First-principles data

Task: estimate the hybrid DFT (HSE06) result for LaMo6S8 (lanthanum molybdenum sulfide) [No. 148] (r2SCAN-relaxed structure).
Answer: (ρ₀λ)_a, constant mean free path 92.8 ×10⁻¹⁶ Ω m², (ρ₀λ)_c, constant mean free path 25.3 ×10⁻¹⁶ Ω m² and resistivity scaling figure of merit ρλ (constant-λ approximation, from orientation-averaged σ) 49.1 ×10⁻¹⁶ Ω m²

Q: What does DFT (r2SCAN) give for Ga-doped Ge (Fd-3m, 6.8×10²⁰ cm⁻³, 1.56 at.% substitutional Ga) (regularly spaced neutral dopants, constrained to the pristine r2SCAN cell)?
A: The mean linear strain ε_lin if the fixed-cell constraint were released is 0.003 % and the dopant lattice expansion coefficient β = (Δa/a)/N is 0.05 Å3.